Computed values

According to r2SCAN+rVV10//rev-vdW-DF2, Ru(10-15) with adsorbed BOC(CH3)(CHC(CH3)(O)) (remark: the same calculation in rev-vdW-DF2 missed its lab check) has a formation energy with BH3(g), H2O(g), CH4(g) and H2(g) as reference species of 1.30 eV.
At the DFT-r2SCAN level, hydrogen interstitial in melt-quenched amorphous InGaZnO4 (3 K/ps) (mean over sites, EF = Ec, versus ½H2) (remark: a learned potential made the glass; not checked against measurements) shows a formation energy at charge +1 of -0.86 eV and a defect formation energy for q = -1, with only the hydride counted at q = -1 of 1.32 eV.
At the optB88-vdW//rev-vdW-DF2 level, CNH adsorbed on the Al/Co termination of CoAl(110) (remark: the same calculation in rev-vdW-DF2 missed its lab check) shows a ΔE_form with CH4, NH3 and H2 gases as the energy reference of 1.38 eV.
According to DD-PBE0, interstitial F in amorphous Ga2O3 (at a site where it rests at charge -1 as a fluoride ion, with F bonded to Ga at 2.03 Å, Ga at 2.06 Å, Ga at 2.29 Å, Fermi level at the conduction band minimum, against ½F2) (remark: a learned potential made the glass; not checked against measurements; one site in one model) has a formation energy at charge -1 of -4.33 eV.
At the DD-PBE0 level, N on O's site in amorphous In-Ga-Zn oxide (In:Ga:Zn = 1:2:1) (at an O site originally bonded to Ga at 1.85 Å, Ga at 1.86 Å, In at 2.22 Å, Fermi level at the conduction band minimum, against ½N2 and ½O2) (remark: a learned potential made the glass; not checked against measurements, and a related check on crystals missed; one site in one model; includes a lasting rearrangement of the glass) shows a formation energy at charge +1 of 6.19 eV and a formation energy at charge -1 of 3.31 eV.
At the rev-vdW-DF2 level, CHCHCHCC on Ni/Si-terminated NiSi(111) in the presence of preadsorbed silicon (13.0 × 10¹⁴ atoms/cm²) (simulation cell of 1.16 nm² in the surface plane) (remark: this method missed its lab check on clean surfaces) shows a formation energy relative to CH4(g) and H2(g) of 6.55 eV and a change in adsorbate binding energy from the clean surface (positive = weakened, negative = strengthened) of 0.52 eV.
According to HISS, H interstitial near the amorphous Al2O3/amorphous SiO2 interface (d = 0.3 Å from interface 2 into a-SiO2, bonding: 1 O (q = +1), 1 Al (q = -1), EF = VBM of a-Al2O3, reference: molecular H2) (remark: one site in one model; the H stays a proton, with its electrons on the stack's own atoms; not checked against measurements) has a formation energy of the defect with charge q = 0 of 2.06 eV.
At the r2SCAN+rVV10//rev-vdW-DF2 level, B atom adsorbed on the Al/Ir-terminated (110) surface of IrAl (remark: the same calculation in rev-vdW-DF2 missed its lab check) shows a formation energy relative to BH3(g) and H2(g) of -1.13 eV.
At the HISS level, an O vacancy capturing one H in amorphous In-Zn-O (In:Zn = 2:1) (averaged over sites, EF = CBM, ½O2 and ½H2 references) (remark: a learned potential made the glass; not checked against measurements; some of its traps are shallow in r2SCAN, and may ionise in a larger cell) shows a formation energy at charge -1 of 4.62 eV.
According to optB88-vdW//rev-vdW-DF2, NH2 on C/Mo(321) at an C precoverage of 9.0 atoms/nm² (simulation cell of 1.11 nm² in the surface plane) (remark: the same calculation in rev-vdW-DF2 missed its lab check on clean surfaces; the surface itself rearranges; the layer rearranges into a higher form than its reference, and a lower one may exist; the search may have missed a lower arrangement of the layer; may include a further rebuilding of the surface) has a formation energy relative to NH3(g) and H2(g) of -1.34 eV and a change in adsorbate binding energy from the clean surface (positive = weakened, negative = strengthened) of 0.41 eV.
At the r2SCAN+rVV10//rev-vdW-DF2 level, CH2OH on Si-terminated C54-TiSi2(111) (remark: the same calculation in rev-vdW-DF2 missed its lab check) shows a ΔE_form with CH4, H2O and H2 gases as the energy reference of 1.22 eV.
At the RPBE//rev-vdW-DF2 level, Mo(HBr)(NH)Br2 adsorbed on Mo/N-terminated β-Mo2N(001) (remark: the same calculation in rev-vdW-DF2 missed its lab check; some starts fell apart, so it may be short-lived) shows an E_form using solid Mo and HBr, NH3 and H2 gases as references of -1.95 eV.
According to HISS, N_O in amorphous In-Zn oxide (In:Zn = 1:2) (on a fourfold O site with Zn (2.02, 2.04 Å) and In (2.09, 2.16 Å) neighbors in the pristine host, Fermi energy at the conduction band edge, with respect to ½N2 and ½O2) (remark: a learned potential made the glass; not checked against measurements, and a related check on crystals missed; a single hole may be bound too weakly; one site in one model) has a formation energy at charge 0 of 4.92 eV.
According to RPBE//rev-vdW-DF2, Mo(N(CH3)2)3 adsorbed on Si-terminated tetragonal MoSi2(112) (remark: the same calculation in rev-vdW-DF2 missed its lab check) has an E_form using solid Mo and CH4, NH3 and H2 gases as references of 6.34 eV.
At the HISS level, N_O in amorphous In-Zn oxide (In:Zn = 1:1) (oxygen position formerly bound to zinc at 1.92, 1.96 and 2.04 Å and indium at 2.21 Å, Fermi level at the bottom of the conduction band, relative to half a molecule each of N2 and O2) (remark: a learned potential made the glass; not checked against measurements, and a related check on crystals missed; one site in one model) shows a formation energy at charge -1 of 4.15 eV.
At the HSE06 (relaxed in HSE06) level, Cl_O in amorphous In-Ga oxide (In:Ga = 1:1) (O site, pre-defect bonds 1.84/1.86 Å to Ga and 2.08 Å to In, EF = EC, vs. ½Cl2 and ½O2) (remark: a learned potential made the glass; not checked against measurements; one site in one model; includes a lasting rearrangement of the glass) shows a formation energy at charge +1 of 1.94 eV.
At the DFT-r2SCAN level, N on O's site in amorphous In-Ga-Zn oxide (In:Ga:Zn = 2:3:1) (at an O site originally bonded to Ga at 1.95 Å, Ga at 2.12 Å, In at 2.13 Å, In at 2.30 Å, Fermi level at the conduction band minimum, against ½N2 and ½O2) (remark: a learned potential made the glass; not checked against measurements, and a related check on crystals missed; a single hole may be bound too weakly; one site in one model) shows a formation energy at charge 0 of 4.80 eV.
According to RPBE//rev-vdW-DF2, Rh(EtCp) adsorbed on Rh(211) (remark: the same calculation in rev-vdW-DF2 missed its lab check) has a formation energy w.r.t. Rh(s) + CH4(g) + H2(g) of 7.07 eV.
At the RPBE//rev-vdW-DF2 level, Ir(211) with adsorbed SiOC(CH3)(CHC(CH3)(O)) (remark: the same calculation in rev-vdW-DF2 missed its lab check) shows a formation energy with CH4(g), H2O(g), SiH4(g) and H2(g) as reference species of 3.34 eV.
At the DFT-r2SCAN level, amorphous indium zinc oxide (In:Zn = 5:1 in atomic ratio) with interstitial oxygen (site that forms a peroxide in charge state 0, with O–In bond lengths of 2.12 and 2.19 Å for one O and 2.18 and 2.42 Å for the other, EF at the CBM, referenced to ½O2) (remark: a learned potential made the glass; not checked against measurements, and a related check on crystals missed; a single hole may be bound too weakly; one site in one model) shows a formation energy at charge -1 of 0.67 eV.
At the r2SCAN+rVV10//rev-vdW-DF2 level, a CHCC adsorbate on Si-terminated CoSi2(111) bearing 8.1 O atoms nm⁻² (simulation cell of 1.12 nm² in the surface plane) (remark: the same calculation in rev-vdW-DF2 missed its lab check on clean surfaces; the surface itself rearranges; the layer rearranges into a lower form than its reference; an adsorbed state may be short-lived; the layer has a lower arrangement that the search missed; the search may have missed a lower arrangement of the layer; may include a further rebuilding of the surface) shows a formation energy relative to CH4(g) and H2(g) of 3.89 eV and a change in adsorbate binding energy from the clean surface (positive = weakened, negative = strengthened) of -1.53 eV.
According to RPBE//rev-vdW-DF2, CH3CH on Si-terminated tetragonal WSi2(112) (remark: the same calculation in rev-vdW-DF2 missed its lab check; the surface itself rearranges) has a formation energy relative to CH4(g) and H2(g) of 1.80 eV.
At the HISS level, one added water molecule (whole or as two hydroxyls) in amorphous In-Ga-Zn oxide (In:Ga:Zn = 2:1:3) (at a site beside a void where it rests at charge 0 as two hydroxyls, with O bonded to Zn at 2.03 Å, Zn at 2.23 Å, In at 2.27 Å, and O bonded to Ga at 1.89 Å, Zn at 1.99 Å, Zn at 2.20 Å, Fermi level at the conduction band minimum, against water vapour) (remark: a learned potential made the glass; not checked against measurements, and a related check on crystals missed; without dispersion; one site in one model; includes a lasting rearrangement of the glass) shows a formation energy at charge 0 of -1.70 eV.
At the r2SCAN+rVV10//rev-vdW-DF2 level, CCCHCO adsorbed on Cu(111) (remark: the same calculation in rev-vdW-DF2 missed its lab check) shows a ΔE_form with CH4, H2O and H2 gases as the energy reference of 7.95 eV.